DFT (PBEsol) predicts that hexagonal aluminum antimonide (P6₃/mmc, #194) has a mass density of 5.337 g/cm3, a mean NN distance of 2.851 Å, a length of lattice vector a of 4.094 Å, a c of 6.378 Å and a shortest Al–X distance (X any atom) of 2.851 Å. Experimentally, AlSb (F-43m) has a density of 4.18 g/cm³ (solid at its melting point).

LAK predicts that Ga2CrTeO8 (Cmmm) has a highest spin moment of any atom of 2.171 μB.

r2SCAN+D3(BJ) predicts that monoclinic C₆H₈N₂O₂ (P2₁/c, #14) ((001)-plane biaxial strain: -1.2%) has a hole effective mass (harmonic mean over directions) of 2.770 m_e.

DFT (PBEsol) gives trigonal Ba₂PbTe₃ (P3̄m1, #164) an elastic-constant Debye temperature T_D of 171.7 K.

DFT (PBEsol) gives orthorhombic Mg₄Co (Ibam, #72) (remark: doubtful) a D(E) averaged from about 0.2 eV below to about 0.2 eV above E_F of 0.539 states/eV per atom.

DFT (PBEsol) gives trigonal Ni₂AgAl₃ (P3m1, #156) a volume per atom of 13.7 Å3/atom.

DFT-LDA gives orthorhombic Al₅P₂Bi₃ (Imm2, #44) (in the Al₅P₂Sb₃ lattice) a calculated band-gap energy of 0.00 eV.

r2SCAN meta-GGA predicts that monoclinic ordered Ag₅Te₂Se₀.₅S₀.₅ (C2, #5) (pressure: 6 GPa) has a D(E) averaged from about 0.4 eV below to about 0.4 eV above E_F of 0.358 states/eV per atom.

TASK predicts that cubic Cs₂TlAlCl₆ (Fm3̄m, #225) has a hole effective mass (harmonic mean over directions) of 1.505 m_e.

WC gives tetragonal NiAgGa₄ (P4/mmm, #123) (uniaxial strain ε = -3% along [001]) a D(E) averaged from about 0.2 eV below to about 0.2 eV above E_F of 0.339 states/eV per atom.

Stillinger-Weber (force field) predicts that rhombohedral zinc selenide (R3m, #160) ((0001)-plane biaxial strain: +0.5%) has an energy relative to the unstrained structure of 0.391 meV atom⁻¹ and a ⟨σ_∥⟩ (tension positive) of 0.545 GPa.

SG4 gives orthorhombic LaCoIn₄ (Cmcm, #63) a volume per atom of 22.2 Å3/atom.